With HSE, we obtain for Al-site Re in cubic AlP a distance between Re and its nearest neighbor P in the -1 charge state of 2.31 Å and a distance of the Re atom from the lattice site, charge -1 of 0.09 Å.